According to r2SCAN+rVV10, Mn5B2Ge (Fmmm, orthorhombic) has a N(E) within ~0.4 eV of EF of 0.514 states/eV per atom, a spin polarization around the Fermi energy of 26.60 % and a maximum local spin moment of 2.680 Bohr magnetons. At the hybrid DFT (HSE06) level, I substituting for Te (site 2 of 8) in Hg5Zn3Te8 (P1) (1 in 16) shows a calculated widest band gap in the vicinity of the Fermi level of 0.559 eV and a calculated energy gap between occupied and unoccupied states of 0.000 eV. According to DFT (LDA), the (010) surface of Li4CuNCl2 (Immm, orthorhombic) (14.7 Å thick film) (remark: doubtful: the smearing may have much effect on the result) has a CBM depth below vacuum of 1.56 eV. At the DFT (PBEsol) level, Hg4SSe3 (Amm2, orthorhombic) shows a cell volume per atom of 28.2 A^3/atom. According to r2SCAN+D3(BJ)+SOC, an Al_{Ga} center in MgAu2Ga (P6_3/mmc, hexagonal) (substituted fraction x = 1/8) (remark: doubtful: it includes the strain energy of another functional's geometry) has a substitutional energy of -0.42 eV. According to HISS, a (100) film of Hf2Te (about 8 Å thick) (remark: doubtful: this k-mesh is coarse for a metal) has an electron work function of 4.02 eV. At the HSE12s level, a (100) film of ScPd7Ge2 (~8 Å thick, indexed on the ordered crystal's axes, outermost Pd replaced by Pt) shows an electron work function of 4.92 eV. According to GAM, WMoGeSi3 (Cmcm, orthorhombic) has a calculated energy band gap of 0.00 eV. At the LDA (VWN) level, the (010) surface of VRh5 (Cmmm, orthorhombic) (5.6 Å thick film) (remark: doubtful: it includes the strain energy of another functional's geometry) shows a surface energy γ of 2.66 J/m2. At the DFT (PBEsol) level, the (11-20) surface of Mn4GaC2As (P-6m2, hexagonal) (7.3 Å thick film) shows a net spin moment of 0.94 μB per atom. At the DFT (r2SCAN) level, W2Ta5Mo (P4/mmm, tetragonal) shows a mass density of 16.62 g/cm3, an average distance from each atom to its closest neighbor of 2.802 Å, an avg. distance from Mo to its 8 NNs of 2.794 Å and an avg. distance from Ta to its 8 NNs of 2.814 Å. According to DFT (r2SCAN), ScRhAu2 (I-4m2, tetragonal) has a N(E) within ~0.2 eV of EF of 0.401 states/eV per atom and a mean Fermi speed of 5.184 10⁵ m/s. At the DFT (PBEsol) level, the (010) surface of double perovskite Y2CoMnO6 (11.1 Å thick film) shows a net spin moment of 0.50 μB per atom. At the DFT (r2SCAN) level, a Ti_{Y} center (site 1 of 2) in Y6GaTe5 (C2/m, monoclinic) (substituted fraction x = 1/18) shows a spin polarization around the Fermi energy of 3.24 %. According to LAK, a neutral Zr_{Hf} center in Hf3ZrC4 (Pm-3m, cubic) (64 atoms per supercell, pure elements as reference) (remark: doubtful: it includes the strain energy of another functional's geometry) has a formation energy E_f of 0.27 eV. According to DFT (r2SCAN), a (100) film of In2Te (≈9 Å thick, In → Ag substitution at the outermost In sites) has a N(E) within ~0.2 eV of EF of 0.455 states/eV per atom.